Simulation summary

Compound & Space group & Case & Method & Remark & Result \\
\hline
Tb2Cs3Te2BrCl4 & Pmmn & (010) surface, against: Si & band alignment (HSE06, as a correction to r²SCAN+rVV10) & 4f levels left out & HSE06 conduction band offset at the most stable surface relative to Si 1.96 eV; energy barrier for hole transfer from silicon at the most stable face with the HSE06 hybrid functional -0.41 eV; minimum band offset relative to silicon (HSE06) -0.41 eV \\
CsTbBr4 & P-1 & (010) surface, against: Si & band alignment (HSE06, as a correction to r²SCAN+rVV10) & about 0.7 eV less on a face of like energy; 4f levels left out & HSE06 conduction band offset at the most stable surface relative to Si 1.95 eV \\
TiHf2GeO8 & I-4 & (001) surface, against: Si & band alignment (HSE06, as a correction to r²SCAN+rVV10) & - & HSE06 conduction band offset at the most stable surface relative to Si 0.61 eV; energy barrier for hole transfer from silicon at the most stable face with the HSE06 hybrid functional 3.27 eV; minimum band offset relative to silicon (HSE06) 0.61 eV \\
Ac6WO12 & R-3 & (21-31) surface, against: Si & band alignment (HSE06, as a correction to r²SCAN+rVV10) & about 0.3 eV more on a face of like energy & HSE06 conduction band offset at the most stable surface relative to Si 2.69 eV \\
Rb3KTe2O6 & P-3 & (0001) surface, against: Si & band alignment (HSE06, as a correction to r²SCAN+rVV10) & about 0.4 eV less on a face of like energy & HSE06 conduction band offset at the most stable surface relative to Si 4.39 eV \\
NiMg3O4 & Pm-3m & (100) surface, against: Si & band alignment (HSE06, as a correction to r²SCAN+U+rVV10) & from the mean of two faces 0.4 eV apart & HSE06 conduction band offset at the most stable surface relative to Si 3.66 eV; energy barrier for hole transfer from silicon at the most stable face with the HSE06 hybrid functional 0.30 eV; minimum band offset relative to silicon (HSE06) 0.30 eV \\
Cs3KTe2O6 & P-1 & (100) surface & band alignment (HSE06, as a correction to r²SCAN+rVV10) & about 0.7 eV more on a face of like energy & HSE06 conduction band offset at the most stable surface relative to Si 3.60 eV \\
MgTbCsTe3 & Cmcm & (010) surface, against: Si & band alignment (HSE06, as a correction to r²SCAN+rVV10) & 4f levels left out & HSE06 conduction band offset at the most stable surface relative to Si 3.24 eV; energy barrier for hole transfer from silicon at the most stable face with the HSE06 hybrid functional -2.03 eV; minimum band offset relative to silicon (HSE06) -2.03 eV \\
NaH & Fm-3m & (100) surface, against: Si & band alignment (HSE06, as a correction to r²SCAN+rVV10) & - & HSE06 conduction band offset at the most stable surface relative to Si 4.26 eV; energy barrier for hole transfer from silicon at the most stable face with the HSE06 hybrid functional -0.49 eV; minimum band offset relative to silicon (HSE06) -0.49 eV \\